Y3AgAl3Ge2 in P31m
functional: HSE06 hybrid DFT
density of states within about 0.4 eV of the Fermi level: 0.332 states/eV per atom

Pt5Pd2Zn in Pbam, substitutional Ag impurity at the Pd site (AgPd), sublattice concentration 1/8
functional: DFT (PBEsol)
density of states within about 0.4 eV of the Fermi level: 1.063 states/eV per atom

Mg2Y2Rh4Sn3Si in Cm
functional: HSE06 hybrid DFT
density of states within about 0.4 eV of the Fermi level: 0.376 states/eV per atom

Y2Pt9Sb in P4/mmm, substitutional As impurity at the Sb site (AsSb), sublattice concentration 1/4
functional: r2SCAN meta-GGA
density of states within about 0.4 eV of the Fermi level: 0.464 states/eV per atom

NbMoO4 in I-4m2
functional: HSEsol
density of states within about 0.4 eV of the Fermi level: 0.212 states/eV per atom

LaTa2Ir2 in I4/mmm, substitutional Ni impurity at the Ir site (NiIr), dopant: Ni, 10%
functional: r2SCAN meta-GGA
density of states within about 0.4 eV of the Fermi level: 0.627 states/eV per atom

Sc3ZnGa2 in P4/mmm, neutral Ga vacancy, 24-atom cell
functional: MS-B86bl
density of states within about 0.4 eV of the Fermi level: 0.649 states/eV per atom

Nb2TiMoC4 in I-4m2, neutral Nb antisite on the Ti site (NbTi), supercell of 32 atoms
functional: DFT (PBEsol)
density of states within about 0.4 eV of the Fermi level: 0.403 states/eV per atom

Ti2Rh in I4/mmm
functional: optB88-vdW
density of states within about 0.4 eV of the Fermi level: 0.658 states/eV per atom

RbAgBr3 in I4/m, neutral missing Ag atom (VAg) (site 1 of 2), supercell of 30 atoms
functional: r2SCAN meta-GGA
density of states within about 0.4 eV of the Fermi level: 0.352 states/eV per atom

PrZn3P3 in P63/mmc, Ga substituting for Zn (3-fold site), 1 in 18
functional: HSE06 hybrid DFT
remark: doubtful: the cells may be in different spin or electronic states, so their differences needn't come from the stated change
density of states within about 0.4 eV of the Fermi level: 0.105 states/eV per atom
spin polarisation near the Fermi level: 26.42 %
net spin moment of the cell: 12.71 μB
largest spin moment on one atom: 2.001 μB

La4PdAg3 in P4/mmm, substitutional Pt impurity at the Ag site (PtAg) (14-fold site), sublattice concentration 1/12
functional: AM05
density of states within about 0.4 eV of the Fermi level: 1.001 states/eV per atom

Hf2Ta2AlC3 in P63/mmc, substitutional Zr impurity at the Hf site (ZrHf), dopant: Zr, 6.25%
functional: r2SCAN+SOC
density of states within about 0.4 eV of the Fermi level: 0.243 states/eV per atom

MgSc3S in Pm-3m, substitutional Se impurity at the S site (SeS), dopant: Se, 12.5%
functional: HISS
density of states within about 0.4 eV of the Fermi level: 0.554 states/eV per atom

MnAu2Ga in Fm-3m, substitutional Cd impurity at the Ga site (CdGa), sublattice concentration 1/8
functional: BEEF-vdW
density of states within about 0.4 eV of the Fermi level: 0.432 states/eV per atom
spin polarisation near the Fermi level: -24.32 %
net spin moment of the cell: 33.74 μB
largest spin moment on one atom: 4.032 μB

V2GaC in P63/mmc, S substituting for C, 1 in 8
functional: HSE06 hybrid DFT
density of states within about 0.4 eV of the Fermi level: 0.437 states/eV per atom

Mg4Pd3In in P4/mmm
functional: TM
density of states within about 0.4 eV of the Fermi level: 0.345 states/eV per atom

NiAs-type SnCu, substitutional In impurity at the Sn site (InSn), dopant: In, 25%
functional: HISS
density of states within about 0.4 eV of the Fermi level: 0.245 states/eV per atom

Ti2TaAl3 in Cmmm, neutral missing Ti atom (VTi), supercell of 36 atoms
functional: optPBE-vdW
density of states within about 0.4 eV of the Fermi level: 0.731 states/eV per atom

CoNi3Cu3 in R3m, substitutional Ag impurity at the Cu site (AgCu) (next to 9 Cu and 3 Ni), dopant: Ag, 16.7%
functional: r2SCAN meta-GGA
density of states within about 0.4 eV of the Fermi level: 0.791 states/eV per atom
spin polarisation near the Fermi level: -63.97 %
net spin moment of the cell: 8.073 μB
largest spin moment on one atom: 1.985 μB

CrB-type scandium monosilicide, substitutional Ir impurity at the Si site (IrSi), sublattice concentration 1/14
functional: r2SCAN meta-GGA
density of states within about 0.4 eV of the Fermi level: 0.545 states/eV per atom

L12 titanium trialuminide, substitutional Ir impurity at the Al site (IrAl), sublattice concentration 1/24
functional: DFT (PBEsol)
density of states within about 0.4 eV of the Fermi level: 0.479 states/eV per atom

gamma-molybdenum monocarbide in P-6m2, substitutional Ga impurity at the Mo site (GaMo), sublattice concentration 1/18
functional: HSE06 hybrid DFT
density of states within about 0.4 eV of the Fermi level: 0.201 states/eV per atom

Ta8CaPd7 in Cm, intermediate defect pair
functional: r2SCAN meta-GGA
remark: doubtful: the average over energy may be far from the value at the Fermi level itself, and can even change the other way
density of states within about 0.4 eV of the Fermi level: 0.708 states/eV per atom

Ta2V3Mo in R-3m, neutral N in an interstitial position (N_i), supercell of 24 atoms
functional: AM05
density of states within about 0.4 eV of the Fermi level: 0.612 states/eV per atom

CaYIr4 in F-43m, substitutional Sr impurity at the Y site (SrY), sublattice concentration 1/4
functional: HSE06 hybrid DFT
density of states within about 0.4 eV of the Fermi level: 0.574 states/eV per atom

RuRh2Co2 in P3m1, substitutional Fe impurity at the Co site (FeCo) (next to 12 Co), dopant: Fe, 25%
functional: HSE06 hybrid DFT
remark: doubtful: the cell isn't fully relaxed
density of states within about 0.4 eV of the Fermi level: 0.584 states/eV per atom
spin polarisation near the Fermi level: -1.85 %
net spin moment of the cell: 13.09 μB
largest spin moment on one atom: 3.293 μB

IrNiSe4 in C2/m, substitutional S impurity at the Se site (SSe) (next to 2 Ir and 1 Ni), sublattice concentration 1/24
functional: BEEF-vdW
density of states within about 0.4 eV of the Fermi level: 0.525 states/eV per atom

Zr2TaSnSe8 in Pm
functional: HSE06+D3(BJ)
density of states within about 0.4 eV of the Fermi level: 0.182 states/eV per atom

NbW2MoTe8 in P3m1, substitutional Sc impurity at the W site (ScW) (site 1 of 2), sublattice concentration 1/6
functional: r2SCAN+rVV10
density of states within about 0.4 eV of the Fermi level: 0.426 states/eV per atom

pentamolybdenum trisilicide (Mo5Si3) in C2/c
functional: HSE06 hybrid DFT
density of states within about 0.4 eV of the Fermi level: 0.495 states/eV per atom

La2AgSi2 in P4/mbm
functional: r2SCAN+SOC
density of states within about 0.4 eV of the Fermi level: 0.536 states/eV per atom